r2SCAN meta-GGA predicts that Zr3TiC4 (Pm-3m) has a bulk modulus of 233 GPa.
r2SCAN meta-GGA gives BaSr3Te2Se2 (R-3m) a formation energy of -2.2 eV/atom.
r2SCAN meta-GGA predicts that interstitial H in NaTa7Sn2C6 (R3m) has a binding energy of one added H atom of -0.86 eV, a volume that one added H atom takes up of 3.9 Å³ and a change of the cell's net moment with one H atom added of 0.00 μB.
r²SCAN+D4 gives trigonal Ga2GeS2 (P-3m1) a magnetic moment of 0.0 μB/atom.